## WMn$_3$B$_4$ (Pm, monoclinic)
r²SCAN results
maximum atomic magnetic moment μ$_{max}$: 2.54 μ_B
spontaneous magnetization: 1.15 T
absolute spin polarisation at the Fermi level: 9 %
energy gain of the FM state over the most stable alternative spin configuration: 75 meV per magnetic atom